[r2SCAN+rVV10] ScPTe [Pmm2]: V_zz at the Sc nucleus = 2.01 ×10²¹ V/m², Sc-site field-gradient asymmetry parameter = 0.14, Sc quadrupolar coupling constant C_Q (absolute value) = 10.7 MHz, highest ν_NQR(Sc) = 2.29 MHz, V_zz at the Te nucleus = -9.61 ×10²¹ V/m², Te-site field-gradient asymmetry parameter = 0.93
[r2SCAN] Mg5ZnIn4 [P4/mmm]: V/N = 21.6 Å3/atom
[r2SCAN] As2 Ca1 Co1 Ni1 [I-4m2]: net magnetic moment μ = 0.34 μ_B/atom
[r2SCAN] As2 Nb1 Si2 V1 [P4mm]: plasma frequency = 1.99 eV, Fermi velocity v_F (rms) = 3.48 ×10⁵ m/s, λ × ρ_0 = 47.5 ×10⁻¹⁶ Ω m², smallest intraband plasma frequency = 1.93 eV, largest principal plasma frequency = 2.02 eV, ρλ product along the best axis = 45.2 ×10⁻¹⁶ Ω m²